Calculated properties

Na2AuClBr2 (space group P3m1) | DFT (PBEsol) | direction-averaged hole mass mh (harmonic mean) 1.129 m0
BiCsF4 (space group R-3m, No. 166), under 6 GPa pressure | rev-vdW-DF2 | direction-averaged hole mass mh (harmonic mean) 1.753 m0